Within HSE06@PBE, a sheet of WMoS4 (Cm) (1 layer) is found to have an electron affinity of 3.57 eV.

Within PBE, the (001) facet of monostrontium ruthenate (SrRuO$_3$) (#62) (8.4 Å thin film) is found to have a net magnetic moment of 0.37 μB/atom.

The neutral Va$_\text{O}$ defect (site 1 of 2) in ScAl$_3$O$_6$ (#146) (40-atom host supercell) was studied in HSE03, where its calculated widest gap near the Fermi level equals 3.622 eV and its calculated gap between filled and empty levels equals 3.622 eV.

The (001) facet of MnAl$_{12}$ (#204) (3.7 Å thin film) was studied in MACE-MPA-0 (machine-learned potential), where its surface energy equals 1.11 J/m2.